DFT results

| Compound | Symmetry | Functional | Average volume per atom [Å³ per atom] |
|---|---|---|---|
| NiSe5Y2Zn | P1 | r²SCAN+rVV10 | 25 |